First-principles data

Crystal; Case; Functional; Remark; Result
peroxide-type STH defect (q = +2) in a-InGaZnO (In/Ga/Zn = 3/1/2); on atoms within a few Å of an O site at the top of the valence band, originally bonded to Zn at 1.95 Å, Zn at 2.00 Å, In at 2.08 Å, Zn at 2.39 Å, Fermi level at the conduction band minimum, against the perfect film; DD-PBE0; "a learned potential made the glass; not checked against measurements, and a related check on crystals missed; one site in one model"; formation energy of the defect in the +2 charge state 2.65 eV
amorphous In-Ga-Zn oxide (In:Ga:Zn = 1:3:2); "Zn atom (bonded to 4 O; 2.82 Å from the defect) at interstitial H (charge -1; as H on metal; nearest metals In at 1.8 Å, Ga at 2.7 Å, Ga at 2.7 Å, Zn at 2.8 Å and Zn at 2.9 Å)"; HSE06 on r2SCAN geometries; "such values missed their lab check; a learned potential made the glass; usually not the lowest form at this charge"; C_Q(⁶⁷Zn) 21.6 MHz
ScCl3⁻ formation from gaseous ScCl3(OH2) by electron-induced dipolar dissociation with loss of H2O⁺; -; r2SCAN-D4//ωB97X-D3(BJ); not checked against measurements; thermodynamic threshold energy at 0 K 11.75 eV
bare Mo(110); "reaction MoO2Cl2 → MoO2Cl* + Cl* at a full inhibitor layer of bis(dimethylamino)dimethylsilane (bound by SiMe2(NMe2)2 → SiC6H17N2* + ½ H2; 2.0 per nm²), 1.54 nm² cell"; rev-vdW-DF2//r2SCAN+rVV10; "not checked against measurements; the inhibitors move aside, over an unknown barrier; the top may be a constrained point on the way into the layer"; transition-state energy relative to the separated reactants -0.93 eV
aqueous reaction of HCl with Ge(OH)3-NHGe(OH)3 (a model cluster for the oxidised surface of germanium nitride) that breaks the Ge–N bond; associative mechanism, 3 additional explicit waters, preformed etchant complex at 1 mol/L; B3LYP-D4/C-PCM; this method missed its lab check; free-energy increase ΔG at 25 °C between the two states identified by ωB97M-V as setting the barrier 27.9 kJ mol⁻¹
fragmentation of CNH* into surface-bound NH and C on the silicon/titanium-terminated (131) plane of C54 TiSi2 (unit cell with a < b < c); -; harmonic transition-state theory on rev-vdW-DF2; this method missed its lab check on barriers; "log10 of the forward rate constant in s⁻¹ at 200 °C 0.9; log10 of the forward rate constant in s⁻¹ at 300 °C 3.1; log10 of the forward rate constant in s⁻¹ at 400 °C 4.7"
the gas-phase ligand exchange MoOCl4 + SiH(CH3)3 → MoH(O)Cl3 + SiCl(CH3)3; -; ωB97X-D3(BJ); -; "entropy change of the reaction at 298 K and 1 bar 16.5 J/(mol K); ΣZPE(products) − ΣZPE(reactants) 0.8 kJ mol⁻¹"
corundum (Al2O3); point defect P_Al, charge 0, atom: O with 3 Al at 1.78 to 1.92 Å, 2.4 Å from the defect; PBEsol ΔSCF on r2SCAN geometries; such values missed their lab check; binding-energy shift of the O 1s photoemission peak from its position in the defect-free material -1.02 eV
amorphous In-Ga-Zn oxide (In:Ga:Zn = 10:1:1); "O atom (bonded to 4 In; 2.99 Å from the defect) (the higher in coupling of 2 such) at interstitial H (charge -1; as H on metal; nearest metals In at 1.8 Å, In at 2.1 Å, Ga at 2.9 Å, In at 3.6 Å and In at 3.7 Å)"; DFT-r2SCAN; "such values missed their lab check; a learned potential made the glass; usually not the lowest form at this charge"; "nuclear quadrupole coupling constant C_Q of ¹⁷O 1.67 MHz; EFG tensor asymmetry 0.58"
ZB GaAs; point defect V_Ga, charge -1, spin 1, about C3v symmetry, nucleus: Ga with 4 As at 2.43 to 2.48 Å, 4.58 Å from the atom with the most spin, mean of 3 alike; DD-PBE0 on HSE06 geometries; probably depends on the cell's size; atomic spin population (Voronoi partitioning) 0.007 electrons
a-HfO2 (6.7 OH/nm²); "tetrakis(dimethylamido)hafnium adsorbed on a full inhibitor layer of pyrrole (bound by pyrrole + OH* → C4H4N* + H2O; 3.3 per nm²), 1.19 nm² periodic slab model"; optB88-vdW//r2SCAN+rVV10; "not checked against measurements; one patch of a glass that a learned potential made"; molecular adsorption energy (negative if bound) -1.25 eV
α-cristobalite SiO2(101) with 2.4 OSiMe3 and 2.4 OH per nm²; "B atom (in BCl2; bonded to 2 Cl, and to C of the surface) of reacted BCl3 (split into CH3BCl2 (with CH3 from the slab, with no bond to the surface) and Cl (on Si)), coverage 0.61 per nm²"; PBEsol ΔSCF on r2SCAN+rVV10 geometries; "its lab check passed, but had no case like this; one of several forms of this termination; other products may be lower; less sure, as electrons probably drifted into a level that the hole pulls down"; B 1s BE (vs. E_vac of the adsorbate-free surface, one-point calibration to experiment) 197.36 eV